Simulation summary

| formula | symmetry | method | width of hyperbolic range [eV] | mean interband ε2 from 800 to 2500 nm |
|---|---|---|---|---|
| monoclinic La$_{8}$PdAl$_{2}$ | C2/m | r2SCAN | 0.00 | 51 |
| orthorhombic YSc$_{3}$Rh | Pmmn | r2SCAN | 0.00 | 29 |
| trigonal Sc$_{2}$Rh$_{12}$Si$_{7}$ | P-3 | r2SCAN | 0.00 | 46 |
| monoclinic AgZn$_{2}$In | Cm | r2SCAN | 0.00 | 39 |
| MgZr4Ir5 | P4/mmm | r2SCAN | 0.00 | 31 |
| orthorhombic Ca$_{2}$Pd$_{4}$Zn$_{3}$ | Cmce | r2SCAN | 0.00 | 49 |
| monoclinic Ag$_{2}$In$_{3}$Sn$_{4}$ | C2/m | r2SCAN | 0.00 | 80 |
| orthorhombic Sc$_{2}$ZrPd$_{5}$ | Pbam | r2SCAN | 0.00 | 37 |
| orthorhombic CaIrGaAl | Cmc2$_{1}$ | r2SCAN | 0.00 | 27 |
| Au2ZnGa2 | P63/mmc | r2SCAN | 0.00 | 40 |
| rhombohedral LaRh$_{2}$PdGa$_{4}$ | R-3m | r2SCAN | 0.00 | 34 |
| monoclinic Sr$_{6}$PS$_{2}$Br$_{3}$ | C2/m | r2SCAN+rVV10 | 0.00 | 0.72 |